* bcc W(110)/TaN(111)/bcc W(110) junction with 3 atomic layers of Ta-terminated rock-salt TaN, stack listed bottom to top, 6:5:6 surface unit cells, maximum strain 1.3%, twist between close-packed rows of successive crystals 19° then 19°: PBEsol + spin-orbit coupling + Landauer transport (remark: the same calculation in r2SCAN missed its lab check on sharp joins of pure metals; an idealized interface) specific resistance 2.76 fΩ m², mean electron reflection probability 67.3 %, Landauer conductance per area 0.2436 ×10¹⁵ S/m²